Q: What does WC give for V2AlC MAX phase (P63/mmc) (+2.4% uniaxial strain along [11-20])?
A: The DOS within ~0.2 eV of EF is 0.577 states/eV per atom.

Task: estimate the PW91 result for trigonal GeSn₂ (P-3m1).
Answer: DOS within ~0.2 eV of EF 0.100 states/eV per atom

Q: What does PBEsol give for tetragonal Al₂Nb (I4/mmm)?
A: The DOS within ~0.2 eV of EF is 0.727 states/eV per atom and the ⟨vF⟩ is 4.444 10⁵ m/s.

Task: estimate the PW91 result for tetragonal Ga₅CoHf (P4/mmm) ((001) in-plane biaxial strain of +0.5%).
Answer: DOS within ~0.2 eV of EF 0.386 states/eV per atom